At the HSE06 level, the (10-10) surface of Pb3SnS4 in R-3m (4.8 Å film) shows an IP of 5.2 eV.